Q: What does optB88-vdW give for cubic CuNi₂ in Fm-3m (at 20 GPa)?
A: The average DOS within approximately ±0.2 eV of the Fermi level is 1.605 states/eV per atom, the ⟨vF⟩ is 1.436 10⁵ m/s, the degree of spin polarisation around EF is -79.26 % and the maximum local spin moment is 0.417 μ_B.

Q: What does GW (G₀W₀@PBE) give for hexagonal AlGaCO in P6₃mc?
A: The theoretical band-gap energy is 1.73 eV.